First-principles data

At the HSE06 on r2SCAN+rVV10 geometries level, Ti-alloyed polar Pca2₁ HfO$_2$ with Ti on 9.38% of cation sites (σ = 0, single SQS configuration, Hf$_{29}$Ti$_3$O$_{64}$) (remark: not checked against measurements) shows a theoretical band gap (counting any defect levels) of 4.65 eV.